Simulation summary

Calculations on a neutral Sr vacancy (8-fold site) in Sr5Ga2Sn (Fmmm) (32-atom cell) with r²SCAN-L yield a density of states within about 0.4 eV of the Fermi level of 0.720 states/eV per atom.
With HSE, we obtain for Ta2NbN3 (P6_3/mmc, #194) a density of states within about 0.4 eV of the Fermi level of 0.200 states/eV per atom.
With r²SCAN+SOC, we obtain for ordered HfS0.5Te1.5 (C2/m, #12) a density of states within about 0.4 eV of the Fermi level of 0.193 states/eV per atom.
Calculations on a neutral Ge vacancy defect (Vac_Ge) in Ti4Co7Ge6 (Im-3m, #229) (34-atom host supercell) with HSE yield a density of states within about 0.4 eV of the Fermi level of 0.306 states/eV per atom.
With optB88-vdW, we obtain for WTi3Mo2C6 (C2/m, #12) a density of states within about 0.4 eV of the Fermi level of 0.344 states/eV per atom.
With GAM, we obtain for MgCu3Zn9 (P-1, #2) a density of states within about 0.4 eV of the Fermi level of 0.273 states/eV per atom.
With BEEF-vdW, we obtain for a 2D form of HfSbS4 a density of states within about 0.4 eV of the Fermi level of 0.262 states/eV per atom.
With GGA-PBEsol, we obtain for TiV7 (R-3m, #166) a density of states within about 0.4 eV of the Fermi level of 1.667 states/eV per atom.
With r²SCAN, we obtain for a neutral Hf-on-Pt antisite in MgHfPtPd (F-43m) (32-atom cell) a density of states within about 0.4 eV of the Fermi level of 0.592 states/eV per atom.
With LDA, we obtain for Mo incorporated on the Fe sublattice (Mo_Fe) in CaFeNiSi2 (I-4m2, #119) (1 of 5 replaced) a density of states within about 0.4 eV of the Fermi level of 0.597 states/eV per atom.
With r²SCAN, we obtain for Ru2TaNbC3 (P-1, #2) a density of states within about 0.4 eV of the Fermi level of 0.374 states/eV per atom and an energy of mixing from Ru2Ta2C3 and Ru2Nb2C3 in the C2/m structure of -0.479 meV/atom.
Calculations on Mg incorporated on the In sublattice (Mg_In) (6-fold site) in Pt2In3 (P-3m1, #164) (1 of 18 replaced) with GGA-PBEsol yield a density of states within about 0.4 eV of the Fermi level of 0.244 states/eV per atom.
Calculations on NbCo2 (P6_3/mmc, #194) with r²SCAN yield a density of states within about 0.4 eV of the Fermi level of 1.137 states/eV per atom, a spin polarisation near the Fermi level of -20.24 % and a largest spin moment on one atom of 1.810 μB.
Calculations on Co3ZnC (R-3m, #166) with BEEF-vdW yield a density of states within about 0.4 eV of the Fermi level of 0.954 states/eV per atom, a spin polarisation near the Fermi level of -30.50 % and a largest spin moment on one atom of 0.419 μB.
With N12, we obtain for RuCo2Ni (P4/mmm) a density of states within about 0.4 eV of the Fermi level of 1.471 states/eV per atom, a spin polarisation near the Fermi level of -9.27 % and a largest spin moment on one atom of 1.373 μB.
Calculations on Mn3GaVSe8 (R3m) with r²SCAN yield a density of states within about 0.4 eV of the Fermi level of 0.393 states/eV per atom, a spin polarisation near the Fermi level of 95.98 % and a largest spin moment on one atom of 3.856 μB.
Calculations on Si substituting for Co in D019 WCo3 (P63/mmc) (1 in 18) with GGA-PBEsol yield a density of states within about 0.4 eV of the Fermi level of 0.845 states/eV per atom, a net spin moment of the cell of 0.000 μB and a largest spin moment on one atom of 0.000 μB.
With rSCAN, we obtain for Ca3FeO4 (Pm-3m, #221) (remark: doubtful: the run may have ended in a false, metastable or unconverged electronic or spin state) a density of states within about 0.4 eV of the Fermi level of 0.402 states/eV per atom and a spin polarisation near the Fermi level of -100 %.
Calculations on a neutral Mo-on-Pt antisite (Mo_Pt) in NbMo2Pt (P4_2/mmc, #131) (32-atom host supercell) with optPBE-vdW yield a density of states within about 0.4 eV of the Fermi level of 1.049 states/eV per atom.
Calculations on the (010) surface of Ti2Pd3 (Cmcm) (4.7 Å film) with optPBE-vdW yield a density of states within about 0.4 eV of the Fermi level of 1.045 states/eV per atom.
With GGA-PBEsol, we obtain for MnRu3Ga2 (P2/m, #10) a density of states within about 0.4 eV of the Fermi level of 0.710 states/eV per atom, a spin polarisation near the Fermi level of 17.66 % and a largest spin moment on one atom of 2.754 μB.
With optB88-vdW, we obtain for a neutral Ca vacancy defect (Vac_Ca) in Ca2Ag3AlSn4 (P-4m2, #115) (30-atom host supercell) a density of states within about 0.4 eV of the Fermi level of 0.291 states/eV per atom.
Calculations on TaMo3CN3 (P3m1, #156) with revTPSS yield a density of states within about 0.4 eV of the Fermi level of 0.334 states/eV per atom.
Calculations on Sr3Mg4Au4 (Immm, #71) with r²SCAN+SOC yield a density of states within about 0.4 eV of the Fermi level of 0.454 states/eV per atom.